| compound | space group | case | method | remark | result |
|---|---|---|---|---|---|
| SnSi2 | I4/mmm | - | PBE | - | electronic DOS in a window of about ±0.2 eV centered on the Fermi energy 0.473 states/eV per atom; average Fermi velocity 11.71 10⁵ m/s |
| CrGa4 | Im-3m | - | r2SCAN | - | volume per atom 18 Å³ per atom |
| rutile-type zirconium(IV) oxide | - | (001) in-plane biaxial strain of -1.5% | rigid-ion Morse (force field) | - | E_strained − E_unstrained 8.187 meV atom⁻¹; ⟨σ∥⟩ (tension positive) -6.940 GPa |
| Au4Ag5Sn3 | P3m1 | - | LDA | doubtful: it includes the strain energy of another functional's geometry | formation energy -0.1 eV/atom |